Simulation summary

| formula | space group | method | remark | result |
|---|---|---|---|---|
| WRuCoPd | Pmmm | r²SCAN | - | wavenumber of the lowest-lying optical phonon at the Brillouin zone centre (negative if imaginary) 79.19 cm⁻¹ |
| Lu5In | P4/mmm, No. 123 | r²SCAN | without LO-TO splitting | maximum zone-center phonon frequency (no LO-TO splitting) 127 cm⁻¹ |
| Al2C | P-3m1, No. 164 | LDA | - | calculated bandgap energy 0.00 eV |
| TiTaRuAl5 | P4/mmm, No. 123 | PBEsol | - | density of states within about 0.2 eV of the Fermi energy 0.664 states/eV per atom; Hill shear modulus 72.64 GPa; VRH-averaged elastic modulus E 186.6 GPa; c11 203.9 GPa; c12 146.3 GPa; c13 92.60 GPa |